First-principles data

Calculations on the neutral point defect V_S (next to 4 In) in rhombohedral MnSnIn₄S₈ (#160) (28-atom supercell, elemental reference states) with PBEsol (remark: not the ground state) yield a formation energy of 1.4 eV.